Calculated properties

## C$_{20}$H$_{15}$FN$_{2}$O$_{2}$ in No. 2
r2SCAN+rVV10 shifted to the HSE06 gap results
RI (long-wavelength limit): 1.84
electronic dielectric constant: 3.39
n(589 nm): 1.91
birefringence in the long-wavelength limit: 0.513
optical anisotropy Δn (589 nm): 0.600
Abbe number (ν$_{d}$): 15

## Ag1 Cl2 S1 Sb1 in No. 63
r2SCAN+rVV10 shifted to the HSE06 gap results
RI (long-wavelength limit): 2.53
electronic dielectric constant: 6.41
n(589 nm): 2.76
birefringence in the long-wavelength limit: 0.094
optical anisotropy Δn (589 nm): 0.115
E$_{onset}$ (direct absorption, α = 1/μm): 2.35 eV

## Be1 Bi1 Cs1 S3 in No. 11
r2SCAN shifted to the HSE06 gap + SOC results
RI (long-wavelength limit): 2.48
electronic dielectric constant: 6.17
n(589 nm): 2.88
birefringence in the long-wavelength limit: 0.282
optical anisotropy Δn (589 nm): 0.602
E$_{onset}$ (direct absorption, α = 1/μm): 2.18 eV

## Ca2AgBiSe4 in P2/m
r2SCAN+rVV10 shifted to the HSE06 gap results
RI (long-wavelength limit): 2.86
electronic dielectric constant: 8.20
n(589 nm): 3.24
birefringence in the long-wavelength limit: 0.119
optical anisotropy Δn (589 nm): 0.235
E$_{onset}$ (direct absorption, α = 1/μm): 1.89 eV

## Rb$_{2}$Co(SeO$_{4}$)$_{2}$·6H$_{2}$O in No. 14
r2SCAN+U shifted to the HSE06 gap results
RI (long-wavelength limit): 1.56
electronic dielectric constant: 2.44
n(589 nm): 1.58
birefringence in the long-wavelength limit: 0.012
optical anisotropy Δn (589 nm): 0.013
Abbe number (ν$_{d}$): 57
observed: size of the birefringence 0.017 (monoclinic Tutton's salt, single crystal, at 589 nm)

## Bi2 Cr1 O6 Tl1 in No. 146
r2SCAN+U shifted to the HSE06 gap results
RI (long-wavelength limit): 2.44
electronic dielectric constant: 5.96
n(589 nm): 2.59
birefringence in the long-wavelength limit: 0.074
optical anisotropy Δn (589 nm): 0.089
E$_{onset}$ (direct absorption, α = 1/μm): 2.66 eV

## Ba2MgGa2As4 in C2/m
r2SCAN+rVV10 shifted to the HSE06 gap results
RI (long-wavelength limit): 3.34
electronic dielectric constant: 11.2
n(589 nm): 3.90
birefringence in the long-wavelength limit: 0.162
optical anisotropy Δn (589 nm): 0.440
E$_{onset}$ (direct absorption, α = 1/μm): 1.03 eV

## Al1 Cl4 Tl1 in No. 62
r2SCAN shifted to the HSE06 gap + SOC results
RI (long-wavelength limit): 1.78
electronic dielectric constant: 3.18
n(589 nm): 1.82
birefringence in the long-wavelength limit: 0.038
optical anisotropy Δn (589 nm): 0.042
Abbe number (ν$_{d}$): 33